Calculated properties

formula, system, theory, remark, result
"Ge(111), with one H on each top Ge atom", "etch step (*Ge)GeF3 + HF(g) + HF(g) → *GeH + GeF4(g) + HF(g) (HF breaking the last Ge-Ge back bond, with a second HF as the proton's relay; once the site has reacted with 2 HF), 1.25 nm² cell", r2SCAN+rVV10, "its k-points omit Γ, so the gap may be too wide", "calculated band gap of the thin slab before the reaction step, including surface states 1.46 eV"
"surface-hydroxylated hexagonal La2O3(0001) with a rearranged, OH-bearing structure, after adsorption of 3.3 × 10¹⁴ HF molecules/cm²", 1.20 nm² cell, r2SCAN+rVV10, "a rebuilt layer, which a real surface needn't reach; from a provisional projection", "average ICOHP(F–La) (added F bound to 3 La, one or more of which sit over 0.6 Å above it) -2.57 eV; avg. F-La ICOBI bond order (added F bonded to 3 La, ≥1 of them over 0.6 Å above it) 0.28"
C on S's site beside C on S's site in the same plane in free-standing monolayer 2H-MoS2, -, r2SCAN+rVV10, such values missed their lab check, (−/2−) double acceptor level below the conduction band -0.52 eV
fluorine substituting for oxygen in amorphous indium gallium zinc oxide (In:Ga:Zn = 3:2:1), "at an O site originally bonded to Ga at 1.88 Å, Zn at 2.15 Å, In at 2.17 Å, Ga at 2.25 Å", hybrid DFT (HSE06), a learned potential made the glass; not checked against measurements; one site in one model, "Fermi level, counted upwards from the conduction band minimum, at which the ion takes two electrons and parts into a neutral O vacancy and a distant ion (charge +1) 0.40 eV"